* c-BN, +2.4% uniaxial strain along [001]: DFT (r2SCAN) lowest Γ-point phonon frequency excluding acoustic modes (imaginary reported as negative) 1009 cm^-1
* Ba2ZrTiN4 (P4mm): DFT (r2SCAN) cell length a 4.065 Å, length of lattice vector c 8.286 Å, volumetric mass density 5.698 g/cm3, ⟨dNN⟩ 2.190 Å